DFT results

We ran DFT-r2SCAN on Y3Ni3Zn2N2 (space group R-3m) and found that its density is 6.350 g/cm³, its mean distance to the nearest neighbour is 2.149 Å, its lattice constant a is 6.517 Å, its lattice constant c is 25.66 Å and its mean distance from the Ni site to its 2 nearest neighbours is 2.039 Å.
When intermetallic Ag10Au2AlIn3 (space group No. 47) is calculated with DFT-r2SCAN, the volume is 18.0 Å³/atom.
When intermetallic Nb12InAl3 (space group No. 47) ([010] axis strained uniaxially by +1.5%) is calculated with DFT-PBEsol, the theoretical band gap is 0.00 eV.
When CGe (space group No. 187) is calculated with DFT-r2SCAN, the density of states within about 0.2 eV of the Fermi level is 0.344 states/eV per atom, the mean Fermi velocity is 10.37 10⁵ m/s and the energy relative to the R3m structure is 1335 meV/atom.
We ran B3LYP on Al4BrClI2Se4 (space group No. 1) (in the Al4Te4BrClI2 lattice) and found that its theoretical band gap is 3.15 eV.
When FO2Pd (space group No. 20) (biaxial ε∥ = +1.5%, (010) plane) is calculated with DFT-HSE06, the density of states within about 0.2 eV of the Fermi level is 0.346 states/eV per atom.
We ran DFT-PBEsol on intermetallic La2IrIn8 (space group No. 123) ([110] axis strained uniaxially by +2%) and found that its density of states within about 0.4 eV of the Fermi level is 0.410 states/eV per atom, its energy relative to the unstrained cell is 2.686 meV/atom and its uniaxial stress, positive in tension is 1.689 GPa.
We ran WC on intermetallic NbAu2 (space group No. 191) (+3% (0001) biaxial strain, out-of-plane dimension fixed) (remark: doubtful) and found that its mean Fermi velocity is 5.139 10⁵ m/s.